Computed values

* Ba2MgSi2O7 (C2/c), Sn substituting for Si, 1 in 8: HSE06 unit-cell edge length a 8.481 Å, cell parameter along the b axis 10.87 Å, c lattice constant 8.526 Å, mean distance between the dopant and its 4 nearest neighbours 1.936 Å, per-atom volume change ΔV/V$_0$ 2.383 %
* Y2Sc6O (Fm-3m), B substituting for O, 1 in 4: r2SCAN unit-cell edge length a 9.498 Å, mean distance between the dopant and its 6 nearest neighbours 2.432 Å, per-atom volume change ΔV/V$_0$ 0.637 %
* BaGaP2O8 (C2/m, monoclinic), Si dopant on a P site, 1 of 6 replaced: r2SCAN unit-cell edge length a 8.120 Å, cell parameter along the b axis 5.190 Å, c lattice constant 7.781 Å, mean distance between the dopant and its 4 nearest neighbours 1.619 Å, per-atom volume change ΔV/V$_0$ 0.559 %
* Mg$_2$ScPd$_3$ (P4/mmm): r2SCAN unit-cell edge length a 3.252 Å, c lattice constant 9.368 Å
* TiRh$_3$ (Pm-3m), Bi on the Ti site, substitution level 1/8: r2SCAN unit-cell edge length a 3.844 Å, mean distance between the dopant and its 12 nearest neighbours 2.787 Å, per-atom volume change ΔV/V$_0$ 1.848 %
* BaCuBSe$_3$ (C2/m): HSE06 unit-cell edge length a 12.04 Å, cell parameter along the b axis 6.903 Å, c lattice constant 8.087 Å, ρ$_{calc}$ 4.873 g/cm^3, average nearest-neighbor distance ⟨d$_{NN}$⟩ 2.236 Å, conventional unit cell angle β 114.5 °
* Rb$_2$CuTaSe$_4$ (P-1), Zn on the Cu site, substitution level 1/4: r2SCAN unit-cell edge length a 5.747 Å, cell parameter along the b axis 7.650 Å, c lattice constant 12.80 Å, mean distance between the dopant and its 4 nearest neighbours 2.500 Å, per-atom volume change ΔV/V$_0$ 0.775 %
* delta-AuSn, Bi on the Au site, substitution level 1/16: r2SCAN unit-cell edge length a 4.390 Å, c lattice constant 5.677 Å, mean distance between the dopant and its 8 nearest neighbours 3.054 Å, per-atom volume change ΔV/V$_0$ 2.869 %
* Sn5Ge4Si3 (Cm), Tl substituting for Sn (next to 1 Ge and 3 Sn), 1 in 15: r2SCAN unit-cell edge length a 15.82 Å, cell parameter along the b axis 4.169 Å, c lattice constant 10.18 Å, mean distance between the dopant and its 4 nearest neighbours 2.715 Å, per-atom volume change ΔV/V$_0$ -0.205 %
* La$_4$LuScO$_9$ (Cm), P on the O site (site 1 of 9), substitution level 1/18: HSE06 unit-cell edge length a 19.60 Å, cell parameter along the b axis 3.980 Å, c lattice constant 6.396 Å, average nearest-neighbor distance at the doped site 2.643 Å, per-atom volume change ΔV/V$_0$ 3.351 %
* PtSe (P42/m): r2SCAN unit-cell edge length a 6.763 Å, c lattice constant 6.949 Å
* Hf$_4$BN$_2$ (Cmcm), O on the N site, substitution level 1/12: r2SCAN unit-cell edge length a 3.272 Å, cell parameter along the b axis 10.56 Å, c lattice constant 11.02 Å, mean distance between the dopant and its 6 nearest neighbours 2.290 Å, per-atom volume change ΔV/V$_0$ -0.019 %
* orthorhombic GeSe, Be on the Ge site, substitution level 1/16: rVV10 unit-cell edge length a 11.27 Å, cell parameter along the b axis 3.912 Å, c lattice constant 4.542 Å, mean distance between the dopant and its 3 nearest neighbours 2.172 Å, per-atom volume change ΔV/V$_0$ -0.301 %
* 4H-NbSe2 (P-6m2), Cl substituting for Se (site 1 of 4), 1 in 24: r2SCAN+D3(BJ) unit-cell edge length a 3.451 Å, c lattice constant 25.36 Å, mean distance between the dopant and its 3 nearest neighbours 2.563 Å, per-atom volume change ΔV/V$_0$ 0.109 %
* HfTi$_7$Al$_2$N$_6$ (P3m1), B on the N site (site 1 of 6), doped with 5.56% boron: r2SCAN unit-cell edge length a 3.018 Å, c lattice constant 23.62 Å, mean distance between the dopant and its 6 nearest neighbours 2.139 Å, per-atom volume change ΔV/V$_0$ 0.798 %
* In$_7$Sn$_5$ (Pmm2): r2SCAN unit-cell edge length a 3.438 Å, cell parameter along the b axis 10.33 Å, c lattice constant 9.058 Å
* TiCuAl$_5$ (R3m), Zr on the Ti site, substitution level 1/4: PBEsol unit-cell edge length a 2.830 Å, c lattice constant 47.48 Å, mean distance between the dopant and its 12 nearest neighbours 2.840 Å, per-atom volume change ΔV/V$_0$ 1.484 %
* PtTeSe$_4$ (C2/m): rVV10 unit-cell edge length a 12.47 Å, cell parameter along the b axis 3.905 Å, c lattice constant 7.088 Å, ρ$_{calc}$ 7.187 g/cm^3, average nearest-neighbor distance ⟨d$_{NN}$⟩ 2.656 Å, conventional unit cell angle β 121.3 °
* Ni$_9$Ga$_2$As (P4/mmm): r2SCAN unit-cell edge length a 3.534 Å, c lattice constant 10.65 Å
* Sr$_2$Pd$_2$Ag (P4/mbm), In on the Pd site, substitution level 1/12: r2SCAN unit-cell edge length a 7.647 Å, c lattice constant 4.326 Å, mean distance between the dopant and its 9 nearest neighbours 3.171 Å, per-atom volume change ΔV/V$_0$ 2.451 %
* Ni$_7$PdPt$_8$ (I4/mmm), middle dopant–dopant configuration: r2SCAN unit-cell edge length a 7.674 Å, c lattice constant 14.58 Å, shortest Pd···Pd pair distance d$_{min}$ 3.662 Å
* Cs$_5$H$_4$Br (C2/m): r2SCAN unit-cell edge length a 15.45 Å, cell parameter along the b axis 4.659 Å, c lattice constant 11.52 Å
* stannite Ag$_2$CdGeSe$_4$, Zn on the Ag site, substitution level 1/8: r2SCAN unit-cell edge length a 5.940 Å, c lattice constant 11.97 Å, mean distance between the dopant and its 4 nearest neighbours 2.484 Å, per-atom volume change ΔV/V$_0$ -0.160 %
* Ga$_4$NPAs$_2$ (I-42m), Ge on the Ga site, substitution level 1/16: r2SCAN unit-cell edge length a 5.355 Å, c lattice constant 10.52 Å, average nearest-neighbor distance at the doped site 1.997 Å, per-atom volume change ΔV/V$_0$ 0.559 %
* TiRhCu$_2$ (I4/mmm): r2SCAN unit-cell edge length a 3.575 Å, c lattice constant 8.148 Å, ρ$_{calc}$ 8.859 g/cm^3, average nearest-neighbor distance ⟨d$_{NN}$⟩ 2.528 Å, minimum distance between any two atoms 2.528 Å
* LaBr2 (R3m): rev-vdW-DF2 unit-cell edge length a 4.084 Å, c lattice constant 20.68 Å, ρ$_{calc}$ 4.981 g/cm^3, average nearest-neighbor distance ⟨d$_{NN}$⟩ 3.041 Å, avg. interlayer spacing 6.894 Å
* K$_2$OsO$_2$Cl$_4$ (I4/mmm), Br on the Cl site, substitution level 1/16: HSE06 unit-cell edge length a 7.155 Å, c lattice constant 8.896 Å, average nearest-neighbor distance at the doped site 2.511 Å, per-atom volume change ΔV/V$_0$ 1.260 %
* Y$_2$Co$_2$In (P4/mbm): PBEsol unit-cell edge length a 6.982 Å, c lattice constant 3.912 Å, ρ$_{calc}$ 7.149 g/cm^3, average nearest-neighbor distance ⟨d$_{NN}$⟩ 2.584 Å, mean separation ⟨d⟩ between indium and its 4 closest neighbors 2.820 Å
* KInCl3 (R3), Cd substituting for In (site 1 of 2), 1 in 8: r2SCAN unit-cell edge length a 7.502 Å, c lattice constant 18.75 Å, mean distance between the dopant and its 6 nearest neighbours 2.710 Å, per-atom volume change ΔV/V$_0$ -3.866 %
* BaSrZn$_2$ (P4/mmm): r2SCAN unit-cell edge length a 3.964 Å, c lattice constant 8.009 Å
* Cu2CrGaO4 (C2/m), Cd substituting for Cu, 1 in 8: r2SCAN unit-cell edge length a 5.127 Å, cell parameter along the b axis 2.977 Å, c lattice constant 11.62 Å, mean distance between the dopant and its 2 nearest neighbours 2.112 Å, per-atom volume change ΔV/V$_0$ 2.101 %
* Fe$_7$NiB$_4$ (Amm2): r2SCAN unit-cell edge length a 7.174 Å, cell parameter along the b axis 4.226 Å, c lattice constant 7.193 Å